First-principles data

With r2SCAN+rVV10 with HSE06 band edges, we obtain for a film of MoSe2(0001) on KNdTe2(0001) (remark: 4f levels left out) a valence offset (film less substrate) of -0.990 eV and a conduction offset (film less substrate) of -1.18 eV.
With r2SCAN+rVV10 with HSE06 band edges, we obtain for a film of Sb2S3(100) on SrTa2O6(001) a valence offset (film less substrate) of 2.00 eV and a conduction offset (film less substrate) of -1.02 eV.
Calculations on a film of NaBr(100) on WS2(0001) with r2SCAN+rVV10 with HSE06 band edges yield a valence offset (film less substrate) of -1.36 eV and a conduction offset (film less substrate) of 2.47 eV.
Calculations on Pca21 PtGeSe(010) on I-42m Cu2HgSiTe4(001) with r2SCAN+rVV10 with HSE06 band edges yield a valence offset (film less substrate) of -0.0803 eV and a conduction offset (film less substrate) of 0.124 eV.